Simulation summary

* Li2CuAs [P63/mmc], r2SCAN structure: HSE06 product ρλ of resistivity and mean free path (constant mean free path, along a) 91.7 ×10⁻¹⁶ Ω m², product ρλ of resistivity and mean free path (constant mean free path, along c) 274 ×10⁻¹⁶ Ω m², product ρλ of resistivity and mean free path (constant mean free path, from the conductivity's mean over directions) 118 ×10⁻¹⁶ Ω m²